{"compound": "HfTa3Cr8", "space_group": "P3m1, no. 156", "method": "r²SCAN", "real permittivity ε′ at 633 nm": 9.1, "imaginary dielectric function ε_2(633 nm)": 39}
{"compound": "La4CoSnBi", "space_group": "Cmcm, no. 63", "method": "r²SCAN", "real permittivity ε′ at 633 nm": 6.4, "imaginary dielectric function ε_2(633 nm)": 16}
{"compound": "Cu3MnSe4", "space_group": "P-43m, no. 215", "method": "r²SCAN", "real permittivity ε′ at 633 nm": 5.4, "imaginary dielectric function ε_2(633 nm)": 2.8}
{"compound": "ZrAuSn2", "space_group": "P4/mmm, no. 123", "method": "r²SCAN", "real permittivity ε′ at 633 nm": -2.8, "imaginary dielectric function ε_2(633 nm)": 23}
{"compound": "LaMgZn4", "space_group": "P6/mmm, no. 191", "method": "r²SCAN", "real permittivity ε′ at 633 nm": -0.51, "imaginary dielectric function ε_2(633 nm)": 19}
{"compound": "Mg6In2N", "space_group": "P4/mmm, no. 123", "method": "r²SCAN", "real permittivity ε′ at 633 nm": -8.2, "imaginary dielectric function ε_2(633 nm)": 22}
{"compound": "La3Pd2Ag3", "space_group": "Cmcm, no. 63", "method": "r²SCAN", "real permittivity ε′ at 633 nm": -1.9, "imaginary dielectric function ε_2(633 nm)": 14}
{"compound": "Ba2MgZn", "space_group": "P4/mmm, no. 123", "method": "r²SCAN", "real permittivity ε′ at 633 nm": -1.2, "imaginary dielectric function ε_2(633 nm)": 15}
{"compound": "CaCu4As2", "space_group": "R-3m, no. 166", "method": "r²SCAN", "real permittivity ε′ at 633 nm": 9.7, "imaginary dielectric function ε_2(633 nm)": 22}
{"compound": "ZrTi5Ru6", "space_group": "Immm", "method": "r²SCAN", "real permittivity ε′ at 633 nm": 20, "imaginary dielectric function ε_2(633 nm)": 36}
{"compound": "TaNb14Ga", "space_group": "P4/mmm, no. 123", "method": "r²SCAN", "real permittivity ε′ at 633 nm": -12, "imaginary dielectric function ε_2(633 nm)": 22}
{"compound": "ScFe4P2", "space_group": "P42/mnm", "method": "r²SCAN", "real permittivity ε′ at 633 nm": -1.8, "imaginary dielectric function ε_2(633 nm)": 16}
{"compound": "Ca5AgSn4", "space_group": "P4/mmm, no. 123", "method": "r²SCAN", "real permittivity ε′ at 633 nm": -8.2, "imaginary dielectric function ε_2(633 nm)": 9.0}
{"compound": "TiNiRhPt", "space_group": "Pmmm", "method": "r²SCAN", "real permittivity ε′ at 633 nm": 13, "imaginary dielectric function ε_2(633 nm)": 52}
{"compound": "Ni2RhSb", "space_group": "I-4m2", "method": "r²SCAN", "real permittivity ε′ at 633 nm": -7.0, "imaginary dielectric function ε_2(633 nm)": 19}
{"compound": "YNi5Zn7", "space_group": "Imm2", "method": "r²SCAN", "real permittivity ε′ at 633 nm": -7.3, "imaginary dielectric function ε_2(633 nm)": 19}
{"compound": "PtCu2", "space_group": "C2/m, no. 12", "method": "r²SCAN", "real permittivity ε′ at 633 nm": -9.8, "imaginary dielectric function ε_2(633 nm)": 22}
{"compound": "SrYAu2Ga4", "space_group": "Amm2, no. 38", "method": "r²SCAN", "real permittivity ε′ at 633 nm": -1.3, "imaginary dielectric function ε_2(633 nm)": 22}
{"compound": "Rh3InPbS2", "space_group": "R-3m, no. 166", "method": "r²SCAN", "real permittivity ε′ at 633 nm": -4.0, "imaginary dielectric function ε_2(633 nm)": 16}
{"compound": "NbPt12Zn3", "space_group": "P4/mmm", "method": "r²SCAN", "real permittivity ε′ at 633 nm": -4.9, "imaginary dielectric function ε_2(633 nm)": 38}
{"compound": "Ni5AlAs2", "space_group": "Immm", "method": "r²SCAN", "real permittivity ε′ at 633 nm": -8.0, "imaginary dielectric function ε_2(633 nm)": 16}
{"compound": "YMgIr2Ga2", "space_group": "P-3m1, no. 164", "method": "r²SCAN", "real permittivity ε′ at 633 nm": -4.5, "imaginary dielectric function ε_2(633 nm)": 20}
{"compound": "CaLa3Ir2", "space_group": "Ibam", "method": "r²SCAN", "real permittivity ε′ at 633 nm": -0.86, "imaginary dielectric function ε_2(633 nm)": 11}
{"compound": "Sr2Zn3InAl4", "space_group": "P-4m2, no. 115", "method": "r²SCAN", "real permittivity ε′ at 633 nm": 1.7, "imaginary dielectric function ε_2(633 nm)": 27}
{"compound": "Hf2Ni2Ga", "space_group": "P4/mbm", "method": "r²SCAN", "real permittivity ε′ at 633 nm": 1.3, "imaginary dielectric function ε_2(633 nm)": 19}
{"compound": "TiCuGa", "space_group": "P-6m2", "method": "r²SCAN", "real permittivity ε′ at 633 nm": 2.0, "imaginary dielectric function ε_2(633 nm)": 18}
{"compound": "Fr2Te2Se3", "space_group": "C2/m, no. 12", "method": "r2SCAN+rVV10", "real permittivity ε′ at 633 nm": -2.0, "imaginary dielectric function ε_2(633 nm)": 8.4}
{"compound": "Ru2GeP", "space_group": "P21/c", "method": "r²SCAN", "real permittivity ε′ at 633 nm": 15, "imaginary dielectric function ε_2(633 nm)": 14}
{"compound": "Ag15In4Sb", "space_group": "P4/mmm, no. 123", "method": "r²SCAN", "real permittivity ε′ at 633 nm": -19, "imaginary dielectric function ε_2(633 nm)": 8.6}
{"compound": "Mg2FeCo3", "space_group": "R-3m", "method": "r²SCAN", "real permittivity ε′ at 633 nm": -12, "imaginary dielectric function ε_2(633 nm)": 19}
{"compound": "BaMnC", "space_group": "P4/nmm, no. 129", "method": "r2SCAN+rVV10", "real permittivity ε′ at 633 nm": -0.79, "imaginary dielectric function ε_2(633 nm)": 10}
{"compound": "Y4Te7", "space_group": "P-42m", "method": "r2SCAN+rVV10", "real permittivity ε′ at 633 nm": 8.6, "imaginary dielectric function ε_2(633 nm)": 2.8}